Calculations on Pd on Hf's site in monoclinic HfO2 [P21/c] (charge +1, spin 1/2, about C1 symmetry, nucleus: Pd with 6 O at 1.94 to 2.11 Å, part of the defect, 2.01 Å from the atom with the most spin) with PBEsol on HSE06 geometries yield a net spin on the atom (in its Voronoi cell) of 0.137 electrons.
Calculations on the reaction Ir(CH2CHCH2)(CH2CCH2)* → Ir(CH2CHCH2)* + CH2CCH2* on Si-terminated IrSi(011) (axes b < a < c) precovered with 15.3 Si per nm² (1.57 nm² surface supercell) with RPBE//rev-vdW-DF2 (remark: the surface itself rearranges; the saddle has no imaginary mode on a rigid slab; the layer is metastable; the saddle is mainly another motion than the bond's breaking) yield an activation barrier from the adsorbed reactant of 0.77 eV.
Calculations on a substitutional copper impurity at the magnesium site in magnesia [Fm3̄m, cubic] (charge +1, spin 1, about Oh symmetry, nucleus: Mg with 6 O at 2.08 to 2.11 Å, 2.98 Å from the atom with the most spin, mean of 12 alike) with DD-PBE0 on HSE06 geometries (remark: the sign means little, as η is near 1) yield a quadrupole coupling eQVzz/h of ²⁵Mg of -1.01 MHz.
With r²SCAN+rVV10, we obtain for a Cl atom (bonded to Si of the surface; one of 2 alike) of reacted Cl2 (split into 2 × Cl (on Si)) on Si(110), with one H on each top Si atom (coverage 0.80 per nm²) (remark: other products may be lower) a bond length Cl-Si (to the surface) of 2.08 Å and a height above the adsorbate-free surface's top heavy atom of 2.9 Å.
With ωB97M-V/SMD//B3LYP-D4, we obtain for the Br₂-induced oxidation in water of the Cd–S linkage in a Cd(OH)(H₂O)₂–SH cluster representing CdS (stepwise oxidative pathway, 1 M etchant, 3 added explicit waters) (remark: this method missed its lab check; the change with temperature is unreliable; the metal has fewer neighbors than in many solids, so may react far more easily than its film; the metal may hold too few waters; ωB97M-V's barriers on metals are below measured ones) a Gibbs energy barrier at 80 °C (largest rise from the reactants or any minimum reached first) of 36.2 kJ/mol and a log10 of the Eyring rate per bond in s⁻¹ (80 °C, 1 mol/L of etchant) of 7.5.
With r²SCAN+rVV10, we obtain for the band of the rock of CH3 bonded to N (the 2nd highest in wavenumber of 3 such; one mode per cell) at the reacting site after the step SiMe3* → SiMe2* + Me* (earlier: SiMe3(NMe2) dissociates at its bond to NMe2) on bare ruthenium (0001) substrate (1.0 nm² supercell) (remark: such values missed their lab check in r2SCAN+rVV10; the product may have lower forms) a harmonic wavenumber of 1113 cm-1 and a harmonic wavenumber with D in place of H of 911 cm-1.
With r²SCAN+rVV10, we obtain for a regular Zr-O bond near the interface of orthorhombic Hf0.5Zr0.5O2(100) on amorphous SiO2 (0.6 Å into the orthorhombic Hf0.5Zr0.5O2 from interface 1, total charge 0, reaction: Zr-O + H2O → Zr-OH + H-O) (remark: one path at one site in one model; a route with other bond changes is lower; not checked against measurements) an energy of the transition state relative to the neutral site alone and H2O in the gas of -0.02 eV.
Calculations on the reaction SiF₃CH₃* → SiF₂CH₃* + F* on Si-terminated ZrSi₂(021) (axes c < a < b) with RPBE//rev-vdW-DF2 (remark: DFT didn't follow the whole path) yield an energy of the transition state relative to the gas-phase reactant of 0.91 eV.
Calculations on CH₃CH(CH₃)OH(ads) → CH₃CH(CH₃)O(ads) + H(ads) on Ir(111) at a PF₃ precoverage of 2.9 nm⁻² (1.03 nm² surface supercell) with RPBE//rev-vdW-DF2 yield an activation barrier from the adsorbed reactant of 0.94 eV and an energy of the transition state less that on the clean surface, both relative to the gas of 0.09 eV.
Calculations on a Zn atom (bonded to 4 O at 1.93 to 2.12 Å) in amorphous gallium zinc oxide with an atomic Ga:Zn ratio of 1:5 (quenched structure 4, no defects) with r²SCAN with semicore states (remark: such values missed their lab check; a learned potential made the glass) yield a quadrupole coupling C_Q of ⁶⁷Zn of 18.8 MHz.
Calculations on the cobalt interstitial in zinc orthostannate [P4₁22, tetragonal] with DFT-HSE06 (remark: the guest may have taken a host atom's site; this charge state isn't settled) yield a distance from the Co atom to its nearest neighbour, O (charge +3) of 1.89 Å and a distance from the Co atom to its nearest neighbour, O (charge +2) of 2.05 Å.
Calculations on chromium on a lattice site in niobium metal [Im3̄m, cubic] with PBEsol on r²SCAN geometries yield a magnetic moment of Cr of 0.59 μB.
Calculations on a Ga atom (bonded to 5 O at 1.84 to 2.02 Å) in amorphous In-Ga-Zn oxide (In:Ga:Zn = 3:1:1) (defect-free, quenched sample 8) with r²SCAN with semicore states (remark: such values missed their lab check; a learned potential made the glass) yield a quadrupole coupling C_Q of ⁷¹Ga of 14.0 MHz.
With r²SCAN with semicore states, we obtain for an In atom (bonded to 5 O at 2.06 to 2.20 Å) in amorphous In-Ga oxide (In:Ga = 1:1) (defect-free, quenched sample 7) (remark: such values missed their lab check, which had only other elements; a learned potential made the glass) a quadrupole coupling C_Q of ¹¹⁵In of 287 MHz.
With PBEsol on HSE06 geometries, we obtain for a substitutional aluminum impurity at the zirconium site neighboring a substitutional hafnium impurity at the zirconium site in baddeleyite (zirconium dioxide) (charge 0, spin 1/2, about C1 symmetry, nucleus: O with 1 Al at 2.11 Å and 2 Zr at 2.32 to 2.33 Å, with the most spin) (remark: a lower, rearranged state exists) an isotropic ¹⁷O hyperfine coupling a of -25.4 MHz, an axial ¹⁷O hyperfine coupling b (A∥ = a + 2b) of -92.8 MHz, a quadrupole coupling eQVzz/h of ¹⁷O of -9.54 MHz and a net spin on the atom (in its Voronoi cell) of 0.645 electrons.
With DFT-r2SCAN, we obtain for a substitutional silicon impurity at the gallium site neighboring a substitutional silicon impurity at the gallium site in zinc-blende gallium(III) phosphide (global-minimum configuration found for each charge state) (remark: the pair may not be bound; not checked against measurements) a transition level above valence band (+2/+1) of 1.36 eV, a pressure coefficient of the transition level's height above the valence band (+2/+1) of -7 meV/GPa and a pressure coefficient of the transition level's depth below the conduction band (+2/+1) of -12 meV/GPa.